Simulation summary

## clean (100) surface of TiN, reaction C5H4N* + H2O → pyridine + OH* at a full inhibitor layer of pyridine (bound by pyridine → C5H4N* + ½ H2; 4.5 per nm²), 1.78 nm² supercell
r2SCAN+rVV10 results
remark: this method missed its lab check on layers' densities and losses
activation barrier from the adsorbed state: 0.29 eV
energy of the transition state with respect to the separated reactants: -0.71 eV
adsorbed-product state energy with respect to the isolated reactants: -1.81 eV
reaction energy including product desorption, relative to the separated reactants: -0.54 eV
ΔE_des (gaseous product): 1.27 eV

## Si0.5Ge0.5(100)-(2×1), with one H on each dimer atom, etch step (*Ge)2(*GeH)SiH + H2O(g) → (*Ge)2SiH(OH) + *GeH2 (H2O breaking the Si-Ge dimer bond), at a site where one Si atom starts bonded to H at 1.49, Ge at 2.38, Ge at 2.39, Ge at 2.44 Å, 1.22 nm² cell
rev-vdW-DF2//r2SCAN+rVV10 results
remark: r2SCAN+rVV10 missed its lab check on barriers; one random arrangement of the alloy
activation energy from the adsorbed state: 1.04 eV
E_TS − E_separated reactants: 0.90 eV
activation barrier in the reverse direction: 1.49 eV
overall energy barrier (largest energy rise from any state to any later state): 1.04 eV

## low-cristobalite SiO2(101) with 4.9 single silanol groups per square nanometre, reaction O-Si(nPr)(OMe)2* + H → O-Si(nPr)(OMe)* + MeOH (ligand's removal by a hydrogen atom; following O-H* + Si(nPr)(OMe)3 → O-Si(nPr)(OMe)2* + MeOH; the grafted Si is bonded to one O of the surface), 1.63 nm² surface cell
rev-vdW-DF2//r2SCAN+rVV10 results
remark: not checked against measurements
activation energy from the adsorbed state: 0.96 eV
E_TS − E(separated reactants): 0.91 eV
E_a,rev (from adsorbed products): 0.67 eV
ΔE‡_overall, largest rise from any state to a subsequent one, desorption step included: 0.96 eV

## amorphous Si:H at 10 at.% H concentration (cell composition H12Si108), reaction Si-H + HF → Si-F + H2 of one molecule with one Si-H bond, cleaving one typical 1.5 Å bond, attacked Si center with r_Si–H = 1.50 Å and r_Si–Si = 2.30/2.30/2.36 Å, leaving H coordinated by 1 Si
PBE0-D3(BJ) on r2SCAN+rVV10 geometries results
remark: barely checked against measurements; a learned potential made the glass; probably about 0.2 eV too low, to judge by coupled cluster on molecules
energy barrier relative to the most stable pre-reaction complex at the bond: 1.71 eV